When SrLaPS in #160 is calculated with SevenNet-0 (machine-learned potential), the bulk modulus B is 56 GPa. We ran PET-OMat-S (machine-learned potential) on VWAl in #63 and found that its bulk modulus B is 184 GPa. When IrInS in #31 is calculated with PBEsol, the bulk modulus B is 133 GPa. We ran PBEsol on YCo2Zn in #160 and found that its bulk modulus B is 101 GPa.